Relaxed structures from a DFT study of Zn on Ga's site at the threading edge (a-type) dislocation in GaN (P63mc)

They can include metastable forms and reference structures, such as a clean host or a free molecule. Learned potentials proposed many of the starting structures, and made any amorphous part.

The defect in the dipole's cell (Ga339N340Zn, net moment 1 μB), relaxed in r2SCAN:
680
Lattice="27.1054 0 -0.0001 1.511 27.6512 -0.0001 0 0 10.3674" pbc="T T T"
Ga 16.187 1.613 -0.001
Ga 19.519 1.554 -0.001
Ga 22.859 1.603 -0.001
Ga 12.818 1.769 -0.001
Ga 26.246 1.752 0
Ga 2.554 1.933 0
Ga 9.426 1.945 -0.001
Ga 4.121 4.734 0.001
Ga 7.866 4.752 0.001
Ga 17.972 9.805 0.001
Ga 21.073 9.77 0.001
Ga 24.166 9.848 0.002
Ga 14.909 9.944 0
Ga 27.194 10.045 0.001
Ga 11.894 10.133 0
Ga 19.518 12.539 0.001
Ga 22.579 12.56 0.002
Ga 16.495 12.693 -0.001
Ga 25.587 12.764 0.001
Ga 13.501 12.899 -0.001
Ga 1.443 13.059 0
Ga 10.527 13.127 0
Ga 4.451 13.268 0
Ga 7.514 13.289 -0.001
Ga 24.015 15.464 0
Ga 26.977 15.769 0.002
Ga 12.082 15.867 0.001
Ga 2.893 15.976 0.003
Ga 9.047 16.017 0.002
Ga 5.968 16.058 0.002
Ga 16.74 18.419 0.002
Ga 25.32 18.479 0.007
Ga 13.706 18.608 0.001
Ga 1.265 18.685 0.005
Ga 10.627 18.749 0.003
Ga 4.374 18.797 0.004
Ga 7.507 18.817 0.003
Ga 18.866 21.11 0.016
Ga 23.187 21.131 0.005
Ga 26.49 21.335 0
Ga 12.344 21.448 -0.001
Ga 2.649 21.489 0.001
Ga 9.119 21.542 0
Ga 5.89 21.558 0.001
Ga 21.025 23.703 0.005
Ga 17.532 23.896 0.008
Ga 24.538 23.913 0.005
Ga 14.148 24.076 -0.001
Ga 27.944 24.1 0.001
Ga 4.195 24.242 0
Ga 10.81 24.226 -0.001
Ga 7.506 24.283 0
Ga 19.344 26.495 0
Ga 22.717 26.496 0
Ga 15.941 26.662 0.002
Ga 26.137 26.664 0.002
Ga 2.44 26.84 0.001
Ga 12.554 26.837 0
Ga 5.834 26.991 -0.001
N 17.975 9.812 1.945
N 21.077 9.774 1.945
N 24.172 9.854 1.945
N 14.904 9.954 1.947
N 11.876 10.148 1.945
N 27.21 10.055 1.944
N 3.034 10.378 1.925
N 8.941 10.421 1.925
N 5.987 10.652 1.901
N 19.525 12.55 1.935
N 22.576 12.571 1.936
N 16.501 12.701 1.94
N 25.58 12.777 1.941
N 13.509 12.919 1.944
N 1.434 13.07 1.939
N 10.532 13.139 1.939
N 4.436 13.296 1.931
N 7.525 13.317 1.931
N 21.043 15.265 1.918
N 18.044 15.415 1.93
N 24.016 15.475 1.933
N 15.085 15.689 1.942
N 26.969 15.787 1.943
N 12.088 15.884 1.943
N 2.883 15.993 1.942
N 9.057 16.034 1.941
N 5.968 16.072 1.941
N 19.595 18.044 1.886
N 22.464 18.124 1.912
N 16.706 18.446 1.94
N 25.35 18.5 1.943
N 13.691 18.624 1.944
N 1.276 18.697 1.946
N 4.378 18.803 1.947
N 7.509 18.823 1.947
N 10.625 18.759 1.946
N 18.607 21.197 1.911
N 23.39 21.157 1.944
N 15.502 21.302 1.948
N 19.521 1.533 1.964
N 16.191 1.59 1.965
N 22.857 1.574 1.965
N 12.815 1.748 1.964
N 26.249 1.724 1.965
N 2.559 1.908 1.967
N 9.42 1.925 1.967
N 5.993 2.086 1.974
N 17.88 4.278 1.96
N 21.164 4.263 1.959
N 24.473 4.333 1.961
N 14.584 4.372 1.961
N 0.73 4.493 1.964
N 11.24 4.536 1.964
N 4.167 4.706 1.972
N 7.816 4.726 1.973
N 19.523 7.007 1.953
N 22.734 7.028 1.954
N 16.321 7.073 1.954
N 25.956 7.142 1.955
N 13.118 7.213 1.956
N 2.092 7.361 1.953
N 9.89 7.415 1.953
N 5.21 7.797 1.952
N 6.779 7.808 1.952
N 26.554 21.34 1.951
N 12.321 21.448 1.952
N 2.667 21.482 1.954
N 9.115 21.537 1.954
N 5.895 21.55 1.954
N 21.033 23.646 1.983
N 17.512 23.9 1.971
N 24.547 23.891 1.971
N 14.138 24.063 1.961
N 27.949 24.077 1.963
N 4.195 24.221 1.961
N 10.809 24.21 1.96
N 7.506 24.267 1.961
N 19.35 26.466 1.971
N 22.714 26.463 1.971
N 15.938 26.642 1.966
N 26.137 26.632 1.966
N 2.44 26.811 1.965
N 12.553 26.814 1.964
N 5.829 26.965 1.967
N 9.179 26.966 1.966
Ga 17.849 0.677 2.591
Ga 21.192 0.673 2.592
Ga 14.469 0.83 2.593
Ga 24.583 0.821 2.593
Ga 0.887 0.998 2.594
Ga 11.084 1.003 2.593
Ga 4.307 1.169 2.591
Ga 7.679 1.171 2.591
Ga 16.215 3.439 2.591
Ga 19.519 3.381 2.592
Ga 22.83 3.422 2.592
Ga 12.878 3.589 2.592
Ga 26.185 3.563 2.592
Ga 2.482 3.749 2.597
Ga 9.497 3.769 2.596
Ga 5.994 3.965 2.597
Ga 17.906 6.122 2.592
Ga 21.134 6.105 2.592
Ga 14.683 6.216 2.591
Ga 24.374 6.174 2.592
Ga 0.529 6.33 2.591
Ga 11.447 6.378 2.591
Ga 3.818 6.531 2.592
Ga 8.173 6.554 2.593
Ga 19.518 8.845 2.594
Ga 16.399 8.914 2.595
Ga 22.65 8.865 2.595
Ga 25.759 8.978 2.596
Ga 13.321 9.057 2.595
Ga 1.7 9.187 2.597
Ga 10.29 9.248 2.596
Ga 4.61 9.555 2.59
Ga 7.377 9.572 2.589
Ga 17.976 11.643 2.593
Ga 21.057 11.601 2.593
Ga 24.134 11.684 2.595
Ga 14.942 11.798 2.593
Ga 27.151 11.897 2.593
Ga 11.945 12 2.592
Ga 3.006 12.199 2.593
Ga 8.972 12.243 2.592
Ga 5.987 12.409 2.592
Ga 19.509 14.365 2.588
Ga 22.578 14.383 2.592
Ga 16.495 14.534 2.59
Ga 25.58 14.608 2.592
Ga 13.526 14.769 2.59
Ga 1.435 14.901 2.593
Ga 10.53 14.972 2.592
Ga 4.445 15.101 2.595
Ga 7.507 15.122 2.594
Ga 21.029 17.053 2.578
Ga 18.064 17.237 2.578
Ga 24.006 17.287 2.59
Ga 15.141 17.538 2.589
Ga 26.929 17.622 2.595
Ga 12.12 17.721 2.591
Ga 2.856 17.816 2.595
Ga 5.951 17.893 2.593
Ga 9.054 17.858 2.593
Zn 19.76 19.841 2.603
Ga 22.12 19.894 2.556
Ga 17.011 20.279 2.576
Ga 25.055 20.314 2.588
Ga 13.869 20.455 2.585
Ga 28.208 20.52 2.589
Ga 4.301 20.63 2.59
Ga 10.696 20.589 2.588
Ga 7.504 20.651 2.59
Ga 19.16 22.913 2.594
Ga 22.887 22.938 2.598
Ga 15.769 23.124 2.583
Ga 26.309 23.157 2.589
Ga 2.558 23.311 2.59
Ga 12.437 23.279 2.587
Ga 5.863 23.384 2.59
Ga 9.145 23.371 2.589
Ga 21.029 25.549 2.59
Ga 17.597 25.726 2.592
Ga 24.467 25.728 2.591
Ga 14.206 25.897 2.591
Ga 27.882 25.91 2.592
Ga 4.166 26.061 2.591
Ga 7.505 26.11 2.59
Ga 10.837 26.051 2.59
N 17.911 6.126 4.545
N 21.128 6.112 4.545
N 14.708 6.217 4.544
N 24.349 6.18 4.544
N 0.448 6.322 4.541
N 11.532 6.365 4.541
N 3.562 6.49 4.522
N 8.436 6.511 4.522
N 19.515 8.84 4.538
N 16.401 8.905 4.538
N 22.644 8.86 4.538
N 13.339 9.042 4.537
N 25.743 8.967 4.536
N 1.662 9.167 4.532
N 10.332 9.224 4.533
N 4.538 9.539 4.502
N 7.453 9.557 4.503
N 17.967 11.629 4.532
N 21.056 11.591 4.532
N 24.142 11.67 4.533
N 14.937 11.782 4.535
N 27.158 11.881 4.534
N 11.942 11.979 4.536
N 3.003 12.194 4.524
N 8.978 12.236 4.524
N 5.988 12.373 4.513
N 19.5 14.345 4.52
N 22.591 14.364 4.523
N 16.493 14.525 4.529
N 25.59 14.596 4.53
N 13.518 14.749 4.535
N 1.443 14.89 4.533
N 10.523 14.96 4.533
N 4.452 15.084 4.529
N 7.5 15.106 4.529
N 21.045 17.008 4.496
N 18.09 17.244 4.511
N 23.994 17.286 4.517
N 15.154 17.52 4.534
N 26.918 17.612 4.537
N 12.123 17.71 4.538
N 2.853 17.808 4.538
N 9.05 17.85 4.538
N 5.948 17.887 4.538
N 21.828 19.873 4.537
N 17.146 20.257 4.54
N 24.93 20.305 4.544
N 13.911 20.453 4.546
N 28.172 20.522 4.547
N 4.29 20.635 4.546
N 10.706 20.591 4.546
N 7.502 20.656 4.546
N 17.845 0.7 4.559
N 21.195 0.699 4.559
N 14.47 0.853 4.556
N 24.584 0.851 4.556
N 0.886 1.028 4.558
N 11.084 1.028 4.558
N 4.312 1.202 4.562
N 7.674 1.203 4.562
N 19.519 3.397 4.553
N 22.828 3.442 4.553
N 16.216 3.455 4.553
N 12.887 3.603 4.553
N 26.177 3.583 4.553
N 2.47 3.764 4.561
N 9.511 3.779 4.561
N 5.994 4.025 4.573
N 20.262 19.859 4.587
N 19.212 22.947 4.568
N 22.857 22.959 4.569
N 15.787 23.132 4.555
N 26.293 23.171 4.558
N 2.552 23.33 4.553
N 12.441 23.293 4.552
N 5.861 23.4 4.552
N 9.145 23.386 4.551
N 21.032 25.582 4.567
N 17.604 25.745 4.56
N 24.465 25.756 4.559
N 14.208 25.919 4.556
N 27.88 25.938 4.557
N 4.168 26.089 4.557
N 7.504 26.132 4.555
N 10.833 26.076 4.556
Ga 4.884 7.715 5.086
Ga 7.11 7.731 5.087
Ga 16.187 1.614 5.183
Ga 19.519 1.555 5.183
Ga 22.859 1.603 5.183
Ga 12.818 1.769 5.183
Ga 26.247 1.752 5.184
Ga 2.554 1.933 5.183
Ga 9.426 1.945 5.183
Ga 5.994 2.119 5.18
Ga 17.88 4.292 5.181
Ga 21.162 4.28 5.182
Ga 14.59 4.386 5.18
Ga 24.465 4.352 5.18
Ga 0.71 4.507 5.178
Ga 11.261 4.545 5.177
Ga 4.121 4.734 5.184
Ga 7.866 4.752 5.185
Ga 19.521 7.012 5.182
Ga 22.72 7.033 5.182
Ga 16.332 7.075 5.181
Ga 25.911 7.144 5.18
Ga 13.165 7.211 5.179
Ga 1.946 7.351 5.18
Ga 10.041 7.402 5.18
Ga 17.972 9.806 5.184
Ga 21.073 9.77 5.185
Ga 24.166 9.848 5.186
Ga 14.909 9.945 5.184
Ga 27.195 10.045 5.185
Ga 11.895 10.133 5.184
Ga 3.012 10.376 5.18
Ga 8.968 10.418 5.179
Ga 5.989 10.576 5.168
Ga 19.518 12.54 5.185
Ga 22.58 12.56 5.187
Ga 16.496 12.694 5.183
Ga 25.588 12.764 5.185
Ga 13.502 12.9 5.183
Ga 1.443 13.059 5.184
Ga 10.527 13.127 5.183
Ga 4.451 13.268 5.183
Ga 7.514 13.289 5.183
Ga 21.038 15.249 5.184
Ga 18.054 15.422 5.179
Ga 24.018 15.463 5.186
Ga 15.082 15.668 5.182
Ga 26.978 15.769 5.186
Ga 12.083 15.867 5.185
Ga 2.894 15.976 5.187
Ga 9.048 16.017 5.186
Ga 5.968 16.058 5.186
Ga 19.654 18.09 5.185
Ga 22.42 18.102 5.188
Ga 16.743 18.422 5.181
Ga 25.325 18.479 5.192
Ga 13.708 18.608 5.185
Ga 1.267 18.685 5.189
Ga 10.627 18.749 5.186
Ga 4.375 18.797 5.187
Ga 7.507 18.817 5.186
Ga 18.865 21.12 5.185
Ga 23.219 21.142 5.193
Ga 15.585 21.288 5.179
Ga 26.496 21.335 5.185
Ga 12.345 21.448 5.182
Ga 2.65 21.489 5.184
Ga 9.12 21.542 5.184
Ga 5.891 21.558 5.184
Ga 21.027 23.704 5.193
Ga 17.529 23.899 5.188
Ga 24.541 23.918 5.191
Ga 14.147 24.076 5.183
Ga 27.945 24.101 5.186
Ga 4.195 24.242 5.184
Ga 10.81 24.226 5.183
Ga 7.506 24.283 5.183
Ga 19.344 26.496 5.184
Ga 22.717 26.497 5.184
Ga 15.94 26.663 5.186
Ga 26.137 26.665 5.186
Ga 2.441 26.841 5.185
Ga 12.554 26.837 5.184
Ga 5.834 26.991 5.183
Ga 9.176 26.99 5.182
N 19.52 1.532 7.148
N 16.191 1.589 7.149
N 22.857 1.575 7.149
N 12.816 1.747 7.148
N 26.249 1.725 7.148
N 17.88 4.278 7.143
N 21.164 4.263 7.143
N 24.473 4.334 7.144
N 14.584 4.372 7.145
N 0.73 4.494 7.147
N 11.24 4.536 7.148
N 19.523 7.007 7.137
N 22.733 7.029 7.138
N 16.321 7.074 7.138
N 25.955 7.143 7.139
N 13.118 7.213 7.139
N 2.092 7.36 7.136
N 9.89 7.415 7.137
N 5.21 7.797 7.136
N 6.779 7.808 7.136
N 17.976 9.814 7.129
N 21.077 9.776 7.129
N 24.17 9.856 7.129
N 14.905 9.955 7.131
N 11.877 10.148 7.129
N 27.21 10.054 7.128
N 3.034 10.378 7.109
N 8.942 10.421 7.108
N 5.987 10.652 7.085
N 19.525 12.557 7.12
N 22.573 12.578 7.121
N 16.502 12.704 7.124
N 25.581 12.776 7.124
N 13.509 12.918 7.128
N 1.434 13.069 7.122
N 10.532 13.139 7.122
N 4.437 13.296 7.115
N 7.525 13.317 7.115
N 21.037 15.287 7.103
N 18.047 15.425 7.112
N 24.021 15.472 7.117
N 15.084 15.687 7.126
N 26.971 15.785 7.127
N 12.088 15.883 7.127
N 2.884 15.993 7.125
N 9.057 16.034 7.125
N 5.969 16.071 7.125
N 19.573 18.102 7.097
N 22.486 18.127 7.095
N 16.696 18.443 7.118
N 25.36 18.5 7.128
N 13.687 18.624 7.127
N 1.282 18.697 7.13
N 4.381 18.803 7.131
N 7.51 18.823 7.131
N 10.624 18.759 7.13
N 18.593 21.156 7.115
N 23.462 21.176 7.119
N 15.496 21.301 7.131
N 26.574 21.341 7.135
N 12.318 21.448 7.135
N 2.674 21.483 7.137
N 9.114 21.537 7.137
N 5.897 21.551 7.138
N 14.138 24.062 7.144
N 27.952 24.08 7.146
N 4.196 24.222 7.145
N 10.809 24.21 7.144
N 7.506 24.267 7.144
N 15.94 26.638 7.15
N 2.441 26.812 7.148
N 12.554 26.814 7.148
N 2.559 1.908 7.151
N 9.42 1.925 7.151
N 5.994 2.086 7.157
N 4.167 4.707 7.156
N 7.816 4.726 7.157
N 21.033 23.642 7.167
N 17.514 23.887 7.152
N 24.554 23.9 7.155
N 19.35 26.463 7.155
N 22.714 26.463 7.155
N 26.139 26.635 7.15
N 5.83 26.966 7.15
N 9.179 26.967 7.15
Ga 19.91 19.928 7.68
Ga 22.138 19.951 7.68
Ga 17.849 0.675 7.775
Ga 21.191 0.673 7.775
Ga 14.47 0.827 7.776
Ga 24.584 0.823 7.777
Ga 0.887 0.999 7.778
Ga 11.084 1.003 7.777
Ga 4.307 1.169 7.775
Ga 7.68 1.171 7.774
Ga 16.215 3.438 7.775
Ga 19.519 3.381 7.775
Ga 22.83 3.422 7.775
Ga 12.879 3.588 7.776
Ga 26.185 3.563 7.776
Ga 2.483 3.749 7.78
Ga 9.497 3.768 7.78
Ga 5.994 3.965 7.781
Ga 17.906 6.122 7.776
Ga 21.134 6.106 7.776
Ga 14.683 6.217 7.775
Ga 24.374 6.175 7.776
Ga 0.529 6.331 7.775
Ga 11.447 6.378 7.774
Ga 3.818 6.531 7.776
Ga 8.173 6.554 7.777
Ga 19.518 8.846 7.778
Ga 16.399 8.915 7.778
Ga 22.649 8.866 7.778
Ga 25.758 8.979 7.78
Ga 13.322 9.058 7.779
Ga 1.7 9.186 7.781
Ga 10.29 9.248 7.78
Ga 4.61 9.554 7.774
Ga 7.377 9.572 7.773
Ga 17.977 11.646 7.777
Ga 21.056 11.604 7.777
Ga 24.132 11.687 7.778
Ga 14.943 11.799 7.777
Ga 27.152 11.896 7.777
Ga 11.946 12 7.776
Ga 3.007 12.199 7.777
Ga 8.973 12.243 7.776
Ga 5.987 12.408 7.776
Ga 19.51 14.373 7.773
Ga 22.574 14.393 7.775
Ga 16.498 14.537 7.773
Ga 25.581 14.606 7.776
Ga 13.525 14.768 7.774
Ga 1.437 14.9 7.777
Ga 10.53 14.972 7.776
Ga 4.446 15.1 7.779
Ga 7.507 15.122 7.778
Ga 21.035 17.082 7.758
Ga 18.054 17.243 7.768
Ga 24.011 17.288 7.775
Ga 15.134 17.535 7.773
Ga 26.935 17.62 7.779
Ga 12.118 17.721 7.775
Ga 2.859 17.815 7.779
Ga 5.952 17.892 7.777
Ga 9.053 17.858 7.777
Ga 16.987 20.264 7.771
Ga 25.076 20.314 7.779
Ga 13.864 20.455 7.769
Ga 28.218 20.52 7.773
Ga 4.305 20.63 7.774
Ga 10.694 20.589 7.772
Ga 7.504 20.651 7.774
Ga 19.158 22.913 7.779
Ga 22.9 22.934 7.779
Ga 15.766 23.12 7.769
Ga 26.313 23.158 7.771
Ga 2.559 23.312 7.773
Ga 12.436 23.279 7.771
Ga 5.864 23.384 7.774
Ga 9.145 23.372 7.773
Ga 21.03 25.547 7.774
Ga 17.599 25.72 7.776
Ga 24.469 25.732 7.777
Ga 14.206 25.896 7.775
Ga 27.883 25.911 7.776
Ga 4.166 26.061 7.775
Ga 7.505 26.11 7.774
Ga 10.837 26.051 7.774
N 17.845 0.7 9.742
N 21.195 0.699 9.743
N 14.47 0.852 9.74
N 24.583 0.85 9.74
N 0.885 1.027 9.742
N 11.084 1.027 9.741
N 4.311 1.202 9.746
N 7.674 1.203 9.746
N 19.518 3.397 9.736
N 22.828 3.441 9.736
N 16.216 3.455 9.736
N 12.887 3.603 9.737
N 26.177 3.583 9.737
N 2.47 3.764 9.744
N 9.511 3.779 9.745
N 17.911 6.126 9.729
N 21.128 6.112 9.729
N 14.708 6.216 9.728
N 24.349 6.18 9.728
N 0.448 6.322 9.725
N 11.532 6.365 9.725
N 3.562 6.49 9.705
N 8.436 6.511 9.706
N 19.515 8.84 9.722
N 16.401 8.904 9.722
N 22.644 8.86 9.722
N 13.339 9.042 9.721
N 25.742 8.967 9.72
N 1.662 9.167 9.716
N 10.332 9.224 9.717
N 4.538 9.539 9.686
N 7.452 9.557 9.686
N 17.967 11.628 9.715
N 21.056 11.59 9.716
N 24.142 11.67 9.716
N 14.936 11.781 9.718
N 27.158 11.881 9.718
N 11.941 11.979 9.72
N 3.003 12.194 9.708
N 8.978 12.236 9.708
N 5.988 12.373 9.696
N 19.499 14.343 9.704
N 22.589 14.364 9.705
N 16.492 14.524 9.712
N 25.589 14.597 9.715
N 13.517 14.748 9.719
N 1.442 14.891 9.717
N 10.523 14.96 9.717
N 4.451 15.084 9.713
N 7.499 15.106 9.713
N 21.041 17.005 9.67
N 18.081 17.238 9.693
N 23.987 17.288 9.705
N 15.151 17.519 9.719
N 26.916 17.612 9.722
N 12.122 17.71 9.722
N 2.852 17.808 9.722
N 9.049 17.85 9.722
N 5.947 17.887 9.722
N 20.242 19.851 9.722
N 21.808 19.865 9.729
N 17.139 20.249 9.727
N 24.922 20.307 9.737
N 13.91 20.453 9.73
N 28.17 20.522 9.733
N 4.289 20.635 9.731
N 10.705 20.591 9.73
N 7.501 20.656 9.73
N 19.214 22.943 9.745
N 15.787 23.13 9.739
N 26.292 23.171 9.74
N 2.551 23.33 9.737
N 12.441 23.293 9.736
N 5.86 23.4 9.735
N 9.145 23.386 9.735
N 17.604 25.742 9.743
N 24.464 25.754 9.745
N 14.208 25.919 9.74
N 27.88 25.938 9.741
N 4.168 26.089 9.741
N 7.504 26.132 9.739
N 10.833 26.076 9.74
N 5.994 4.025 9.757
N 22.855 22.956 9.751
N 21.031 25.583 9.751
Ga 4.884 7.715 10.27
Ga 7.11 7.731 10.271
Ga 5.994 2.119 10.364
Ga 17.88 4.292 10.365
Ga 21.162 4.279 10.365
Ga 14.59 4.385 10.363
Ga 24.465 4.352 10.364
Ga 0.71 4.507 10.362
Ga 11.261 4.545 10.361
Ga 19.521 7.012 10.366
Ga 22.72 7.033 10.365
Ga 16.332 7.075 10.365
Ga 25.911 7.144 10.364
Ga 13.165 7.211 10.362
Ga 1.946 7.351 10.364
Ga 10.041 7.402 10.363
Ga 3.012 10.376 10.364
Ga 8.968 10.418 10.363
Ga 5.989 10.576 10.352
Ga 21.037 15.25 10.365
Ga 18.052 15.42 10.365
Ga 15.081 15.667 10.366
Ga 19.648 18.086 10.361
Ga 22.407 18.109 10.361
Ga 15.586 21.286 10.364
Ga 9.176 26.99 10.366
